Simulation summary

| Crystal | Symmetry | Functional | Result |
|---|---|---|---|
| Al5ZnIr6 | Cmmm | r2SCAN | elastic constant C11 437 GPa; elastic constant C12 150 GPa; elastic constant C13 162 GPa; elastic constant C22 437 GPa; elastic constant C23 161 GPa; elastic constant C33 427 GPa |
| Ti4YN6 | Cmcm | r2SCAN | elastic constant C11 528 GPa; elastic constant C12 127 GPa; elastic constant C13 137 GPa; elastic constant C22 465 GPa; elastic constant C23 138 GPa; elastic constant C33 368 GPa |
| SnLa4SbO | Cmcm | r2SCAN+rVV10 | elastic constant C44 26.1 GPa; elastic constant C55 31.9 GPa; elastic constant C66 26.0 GPa |
| Ti3C | Immm | r2SCAN | elastic constant C44 93.0 GPa; elastic constant C55 0.2 GPa; elastic constant C66 91.0 GPa |
| AgGeO3 | Pmma | r2SCAN+rVV10 | elastic constant C44 30.0 GPa; elastic constant C55 28.9 GPa; elastic constant C66 76.5 GPa |
| Fe4Pt5Au | P4/mmm | r2SCAN | elastic constant C11 349 GPa; elastic constant C12 111 GPa; elastic constant C13 172 GPa; elastic constant C33 284 GPa; elastic constant C44 69.4 GPa; elastic constant C66 39.3 GPa |
| Pd6NbSb | P4/mmm | r2SCAN | elastic constant C11 251 GPa; elastic constant C12 148 GPa; elastic constant C13 141 GPa; elastic constant C33 228 GPa; elastic constant C44 53.3 GPa; elastic constant C66 93.9 GPa |
| LaCaSr2Te4 | P2/m | r2SCAN+rVV10 | elastic constant C44 38.1 GPa; elastic constant C55 37.0 GPa; elastic constant C66 27.0 GPa; elastic constant C15 -14.6 GPa; elastic constant C25 15.3 GPa; elastic constant C35 -0.1 GPa |